We ran HSE12s on the (111) surface of IrRh₃ (#221) (6.6 Å film) and found that its work function Φ is 4.91 eV.